Simulation summary

gaseous HfCp2F, name: bis(cyclopentadienyl)fluorohafnium by r2SCAN-D4//ωB97X-D3(BJ) (remark: not checked against measurements) -> VIE 5.97 eV, adiabatic ionisation potential (AIP) 5.92 eV, adiabatic electron affinity EA_ad 0.17 eV, negative-ion vertical detachment energy 0.25 eV
gaseous Cu(OH), name: hydroxocopper by r2SCAN-D4//ωB97X-D3(BJ) (remark: not checked against measurements) -> VIE 9.14 eV, adiabatic ionisation potential (AIP) 9.13 eV, EA_v 1.16 eV, adiabatic electron affinity EA_ad 1.17 eV, negative-ion vertical detachment energy 1.28 eV
gaseous MoF2, name: molybdenum difluoride by ωB97M-V//ωB97X-D3(BJ) (remark: not checked against measurements) -> VIE 8.83 eV, adiabatic ionisation potential (AIP) 8.67 eV, EA_v 1.06 eV
gaseous BH2(iPr), name: isopropylborane by r2SCAN-D4//ωB97X-D3(BJ) (remark: this method's mean absolute error is over its lab check's limit) -> VIE 10.31 eV
gaseous Ir(MeCp)(CO)2, name: dicarbonyl(methylcyclopentadienyl)iridium by PBE0-D3(BJ)//ωB97X-D3(BJ) (remark: not checked against measurements) -> VIE 7.52 eV, adiabatic ionisation potential (AIP) 7.23 eV, adiabatic electron affinity EA_ad 0.23 eV, negative-ion vertical detachment energy 1.27 eV
gaseous SbF3, name: antimony trifluoride by CCSD(T)//ωB97X-D3(BJ) (remark: not checked against measurements) -> VIE 12.33 eV, adiabatic ionisation potential (AIP) 11.94 eV, adiabatic electron affinity EA_ad 0.90 eV, negative-ion vertical detachment energy 2.82 eV
gaseous Sn(hmds), name: (bis(trimethylsilyl)amido)tin by B2GP-PLYP-D3(BJ)//ωB97X-D3(BJ) (remark: not checked against measurements) -> VIE 6.01 eV, adiabatic ionisation potential (AIP) 5.66 eV, EA_v 0.74 eV, adiabatic electron affinity EA_ad 1.05 eV, negative-ion vertical detachment energy 1.23 eV
gaseous SbClBr, name: bromochloroantimony by PBE0-D3(BJ)//ωB97X-D3(BJ) (remark: not checked against measurements) -> VIE 8.27 eV, adiabatic ionisation potential (AIP) 8.21 eV, EA_v 1.64 eV
gaseous TaBr4, name: tantalum tetrabromide by PBE0-D3(BJ)//ωB97X-D3(BJ) (remark: not checked against measurements) -> VIE 7.18 eV, adiabatic ionisation potential (AIP) 6.88 eV, EA_v 1.83 eV, adiabatic electron affinity EA_ad 2.06 eV, negative-ion vertical detachment energy 2.39 eV
gaseous MoO2(OH)2, name: dihydroxodioxomolybdenum by B2GP-PLYP-D3(BJ)//ωB97X-D3(BJ) (remark: not checked against measurements; spin-contaminated) -> VIE 11.91 eV
gaseous Ta(NEtMe), name: (ethylmethylamido)tantalum by B2GP-PLYP-D3(BJ)//ωB97X-D3(BJ) (remark: not checked against measurements; spin-contaminated; not a one-electron transition, so may not be a spectrum's first strong band) -> VIE 6.50 eV
gaseous Ir(hfac)(cod), name: (1,5-cyclooctadiene)(hexafluoroacetylacetonato)iridium by PBE0-D3(BJ)//ωB97X-D3(BJ) (remark: not checked against measurements) -> VIE 7.50 eV, adiabatic ionisation potential (AIP) 7.36 eV, EA_v 1.35 eV, adiabatic electron affinity EA_ad 1.79 eV, negative-ion vertical detachment energy 2.10 eV